R8 elemental silicon (space group R-3) | DFT-PBE | bulk modulus B 80 GPa [measured: bulk modulus 108 GPa (Si-XII (r8), pressure derivative fixed at 5, compression)]
MnNi2P (space group Fm-3m) | DFT-PBE | electronic DOS in a window of about ±0.2 eV centered on the Fermi energy 0.609 states/eV per atom | average electron speed at the Fermi level 3.716 10⁵ m/s | spin polarization near the Fermi level 3.36 % | largest local magnetic moment (spin contribution) 3.444 Bohr magnetons
Sr2Zn3O5 (space group Immm), under an applied pressure of 4 GPa | DFT-PBE | cell volume per atom 13.0 Å3/atom
GaSbTe2Se, two-dimensional crystal | DFT (r2SCAN) (remark: doubtful) | WF 5.39 eV
half-Heusler TiCoSb (space group F-43m), -1% biaxial strain in the (111) plane | PET-OMAD-S (machine-learned potential) | cell volume per atom 16.2 Å3/atom
Cs2PtC2 (space group P-3m1) | DFT (r2SCAN) | E_form -0.23 eV per atom
TaVN2 (space group Imm2) | DFT (r2SCAN) | cell volume per atom 9.7 Å3/atom
GeSi3 (space group P3m1), +3% biaxial strain parallel to (0001), zero out-of-plane strain | DFT-PBE | lowest optical phonon frequency at Γ (imaginary shown as negative) 88.24 cm^-1
Ga2AlPAs2 (space group P3m1), -2.4% [0001] uniaxial strain | DFT-PBE | length of lattice vector a 4.023 Å | lattice constant c 9.565 Å | crystallographic density D_x 4.301 g/cm3 | nearest-neighbor distance averaged over all atoms 2.416 Å | shortest bond length from As to its first coordination sphere 2.450 Å | maximum first-shell As–neighbour separation r_max 2.458 Å
PbHgS2 (space group P3m1) | DFT (r2SCAN) | crystallographic density D_x 6.413 g/cm3 | nearest-neighbor distance averaged over all atoms 2.636 Å | length of lattice vector a 4.213 Å | lattice constant c 7.949 Å | average first-shell bond length around the S site 2.660 Å
VAl2Ge (space group P4/mmm) | DFT-PBE | net magnetization 0.33 μB per atom
KMgSb (space group P4/nmm), (001) in-plane biaxial strain of -1.5% | DFT-PBEsol | CBM effective mass 0.29 m0
Pb3ZrF10 (space group Pmmm) | DFT (LDA) (remark: doubtful: it includes the strain energy of another functional's geometry) | E_form -2.94 eV per atom
AgSbCl4 (space group C2/m), (100) in-plane biaxial strain of +1% | vdW-DF-cx (remark: doubtful) | CBM effective mass 0.81 m0
rock-salt magnesium selenide (space group Fm-3m) | PW91 | directionally averaged hole effective mass (harmonic mean) 0.353 m0
rock-salt zirconium monocarbide (space group Fm-3m) | LDA+SOC | electronic DOS in a window of about ±0.2 eV centered on the Fermi energy 0.152 states/eV per atom | average electron speed at the Fermi level 5.346 10⁵ m/s